Calculated properties

Crystal & Space group & Case & Theory & Remark & Result \\
\hline
elemental silicon (Si) & - & tantalum interstitial, charge 0, spin 1/2, about C3v symmetry, nucleus: Si with 4 Si at 2.34 to 2.35 Å, 4.53 Å from the atom with the most spin, mean of 3 alike & HSE & sensitive to the k-mesh & net spin on the atom (in its Voronoi cell) 0.006 electrons; net s spin on the atom (in its PAW sphere) 0.002 electrons; net p spin on the atom (in its PAW sphere) 0.002 electrons \\
4H-carborundum & - & cobalt-on-silicon substitution, 4H polytype, charge 0, spin 1/2, on the hexagonal site of Si, about Cs symmetry, nucleus: C with 3 Si at 1.87 to 1.89 Å and 1 Co at 1.93 Å, 1.93 Å from the atom with the most spin, mean of 2 alike & r2SCAN on HSE06 geometries & may be spin-contaminated & net spin on the atom (in its Voronoi cell) -0.020 electrons \\
C & Fd-3m & interstitial C, charge -1, spin 1/2, about C2v symmetry, nucleus: C with 4 C at 1.56 to 1.58 Å, 2.56 Å from the atom with the most spin, mean of 2 alike & r2SCAN on HSE06 geometries & - & net spin on the atom (in its Voronoi cell) 0.007 electrons \\
m-hafnium(IV) oxide & - & lanthanum-on-hafnium substitution, charge 0, spin 1/2, about C1 symmetry, nucleus: Hf with 7 O at 2.00 to 2.30 Å, 2.1 Å from the atom with the most spin & r2SCAN on HSE06 geometries & - & net spin on the atom (in its Voronoi cell) -0.012 electrons \\
beta-trisilicon tetranitride & P63/m & gold interstitial, charge -2, spin 1/2, about Cs symmetry, nucleus: Si with 4 N at 1.74 to 1.79 Å, 2.92 Å from the atom with the most spin & PBEsol on HSE06 geometries & this charge is never the stable one & net spin on the atom (in its Voronoi cell) 0.008 electrons \\
wurtzite GaN & P63mc & Fe on Ga's site next to a vacancy of Ga, charge -3, spin 5/2, about C1 symmetry, nucleus: Fe with 4 N at 1.83 to 2.03 Å, part of the defect and with the most spin & r2SCAN on HSE06 geometries & - & net spin on the atom (in its Voronoi cell) 3.930 electrons \\
α-quartz silicon(IV) oxide & P3221 & germanium-on-silicon substitution paired with the oxygen self-interstitial, charge +2, spin 1, about C1 symmetry, nucleus: Si with 4 O at 1.55 to 1.93 Å, 2.77 Å from the atom with the most spin & r2SCAN on HSE06 geometries & - & net spin on the atom (in its Voronoi cell) 0.019 electrons \\
zinc-blende SiGe & - & germanium–silicon divacancy, an ordered alloy, charge -2, spin 1, about Cs symmetry, nucleus: Ge with 3 Si at 2.41 to 2.42 Å, with the most spin, mean of 2 alike & DD-PBE0 on HSE06 geometries & - & net spin on the atom (in its Voronoi cell) 0.267 electrons \\
hexagonal lanthanum sesquioxide & - & nitrogen-on-oxygen substitution paired with the lanthanum vacancy, charge +1, spin 1/2, on the O site with 4 La at a mean 2.39 Å, about C1 symmetry, nucleus: La with 7 O at 2.36 to 2.67 Å, 3.93 Å from the atom with the most spin & DD-PBE0 on HSE06 geometries & - & net spin on the atom (in its Voronoi cell) 0.005 electrons \\
zinc-blende GaAs & F-43m & vacancy of As next to a vacancy of Ga, charge +1, spin 1/2, about Cs symmetry, nucleus: Ga with 4 As at 2.44 to 2.48 Å, 2.45 Å from the atom with the most spin, mean of 2 alike & r2SCAN on HSE06 geometries & sensitive to the k-mesh & net spin on the atom (in its Voronoi cell) 0.019 electrons \\
zircon (ZrSiO4) & - & silicon vacancy, charge -3, spin 1/2, about Cs symmetry, nucleus: Si with 4 O at 1.62 to 1.63 Å, 3.74 Å from the atom with the most spin & HSE & this charge is never the stable one & net spin on the atom (in its Voronoi cell) 0.009 electrons; net s spin on the atom (in its PAW sphere) 0.003 electrons; net p spin on the atom (in its PAW sphere) 0.006 electrons; net d spin on the atom (in its PAW sphere) 0.002 electrons \\